First-principles data

a BaMg11(411) slab (space group I4_1/amd) was studied in r²SCAN, where its surface formation energy equals 0.79 J/m^2.

a bismuth arsenate(301) slab (space group I4_1/amd) was studied in r²SCAN, where its surface formation energy equals 0.48 J/m^2.